GW (G0W0 from PBE) run on Al1 As4 Ga2 In1 in Pm finished: calculated electronic band gap = 1.3 eV
PBEsol run on NbSi3C2Ge2 in Amm2, at 5 GPa finished: longest center-to-vertex distance in the Ge coordination polyhedron = 2.532 angstrom, relative volume variation = -3.671 %
rev-vdW-DF2 run on Al1 As1 Ga1 N1 in P3m1, +1.5% strain applied along the [1-100] axis finished: cell volume per atom = 17 A^3/atom
PET-OMat-S (machine-learned potential) run on Heusler Co2FeSn in Fm-3m finished: cell volume per atom = 13 A^3/atom